Calculated properties

At the r²SCAN level, bismuth tungstate (Aea2) (under 2 GPa) shows a change in volume of -2.615 %.
At the HSEsol level, SnZnCu2SeTe3 (Cm) (biaxial ε∥ = +3%, (001) plane) shows a volume of 27.1 Å³ per atom.
At the HSE03 level, SbInSe3 (P21/m) (on the lattice of SbInS3) shows a theoretical band gap of 0.53 eV. In experiments on unstrained SbInSe3 (α, orthorhombic), the band gap is 1.1 eV.
According to EAM (force field), TiAu3 (Pm-3m) has a volume of 17.5 Å³ per atom.
According to HISS, Ga2Ag2ScZr (C2/m) has a theoretical band gap of 0.00 eV.
According to r²SCAN, Ag2HgPbS2TeSe (P1) (remark: without LO-TO splitting) has a highest zone-center phonon of 269 cm⁻¹.
According to AM05, silver lanthanum molybdate (I-4) has a theoretical band gap of 2.49 eV.
At the SevenNet-0 (machine-learned potential) level, Rh2FeZr3 (P4/mmm) (remark: doubtful: it relaxed to a cell whose proportions differ from the given one's by over 8%; without LO-TO splitting) shows a highest zone-center phonon of 191 cm⁻¹.
According to WC, RbI2 (I4/mmm) has a lowest optical phonon at the zone centre (negative if imaginary) of 12.01 cm⁻¹.
At the PET-OMAD-S (machine-learned potential) level, InBaSiH (P3m1) shows an elastic constant C44 of 36.38 GPa, a Poisson's ratio (Hill average) of 0.215, a longitudinal speed of sound in a polycrystal of 4.142 km/s, a transverse speed of sound in a polycrystal of 2.497 km/s and an elastic Debye temperature of 291.2 K.
According to r²SCAN, barium nickelate (P63mc) (biaxial ε∥ = +2%, (0001) plane) (remark: doubtful) has a lowest optical phonon at the zone centre (negative if imaginary) of 20.68 cm⁻¹, a mean electronic relative permittivity of 5.417 and a long-wavelength refractive index (mean over directions) of 2.327.
At the HSE06 level, IrTa3 (Pm-3n) (remark: without LO-TO splitting) shows a highest zone-center phonon of 286 cm⁻¹.
At the r²SCAN level, Ca2ScWS3O3 (P1) (remark: doubtful: a missing or small moment may come from starting with too little spin, or none) shows a density of states within about 0.2 eV of the Fermi level of 0.298 states/eV per atom.
At the r2SCAN+rVV10 level, Nb3Ni2 (I4/mmm) shows a formation energy of -0.10 eV per atom.
At the GGA-PBEsol level, B7P2As3Sb2 (R3m) shows a shear modulus (Hill average) of 116.9 GPa, a Young's modulus (Hill average) of 271.4 GPa, an elastic constant C11 of 297.9 GPa, an elastic constant C12 of 54.59 GPa and an elastic constant C13 of 41.58 GPa.
At the GW (G0W0 from r2SCAN) level, InScO3 (Imma) (on the lattice of YScO3) shows a theoretical band gap of 2.43 eV.
At the r²SCAN level, MgCa2Te3 (P-3m1) shows a theoretical band gap of 2.08 eV.
At the r²SCAN level, Ru4V3Ti (Im-3m) shows a magnetic moment of 0.30 μB per atom.
At the r²SCAN level, NiMoTi2 (Cmmm) shows a lattice constant a of 4.399 Å, a lattice constant b of 4.400 Å, a lattice constant c of 6.029 Å, a density of 7.126 g/cm³, a mean distance to the nearest neighbour of 2.663 Å and a mean distance from Mo to its 14 nearest neighbours of 2.847 Å.
At the r²SCAN level, BaCs2Cl2Br2 (I4/mmm) shows a density of 3.239 g/cm³, a mean distance to the nearest neighbour of 3.183 Å, a lattice constant a of 5.928 Å, a lattice constant c of 18.50 Å and a mean distance from the Ba site to its 6 nearest neighbours of 3.032 Å.
At the B1WC level, TlAgTe (P4/nmm) shows a theoretical smallest direct gap of 1.658 eV.
According to HSE06, hexagonal diamond silicon (sheared by +1.5% between the [1-100] and [0001] axes) has a lowest optical phonon at the zone centre (negative if imaginary) of 108.0 cm⁻¹.
According to BEEF-vdW, Nb2Ba2O7 (C2/m) (under 16 GPa) has a volume of 14.2 Å³ per atom.
At the r²SCAN level, Ba5Se4Te (Immm) (remark: without LO-TO splitting) shows a highest zone-center phonon of 149 cm⁻¹.
According to GGA-PBEsol, Zn2SrO3 (Immm) has a hole mass (harmonic mean over directions) of 1.003 m_e, a shear modulus (Hill average) of 57.36 GPa, a Young's modulus (Hill average) of 150.1 GPa, a Poisson's ratio (Hill average) of 0.308 and a longitudinal speed of sound in a polycrystal of 5.848 km/s.
According to rSCAN, B3 aluminum antimonide (biaxial ε∥ = -1.2%, (001) plane) has an energy relative to the unstrained cell of 2.439 meV/atom and a mean in-plane stress, positive in tension of -1.105 GPa.
According to r²SCAN, CuCaF6 (R-3) (biaxial ε∥ = -0.8%, (0001) plane) has a magnetic moment of 0.12 μB per atom.
At the WC level, CdBeSi2As4 (I-4) shows a formation energy of -0.12 eV per atom.
At the LDA level, IrRuMoO6 (P3m1) (biaxial ε∥ = -1%, (0001) plane) shows a magnetic moment of 0.20 μB per atom.
According to AM05, NiFe3PdCr (R3m) has a magnetic moment of 1.61 μB per atom.
According to optPBE-vdW, CoMgGe (P4/nmm) (biaxial ε∥ = -0.75%, (001) plane) has a density of states within about 0.2 eV of the Fermi level of 0.597 states/eV per atom, an energy relative to the unstrained cell of 0.784 meV/atom and a mean in-plane stress, positive in tension of -1.247 GPa.
At the r²SCAN level, RuRbO3 (R-3m) shows a volume of 15.2 Å³ per atom.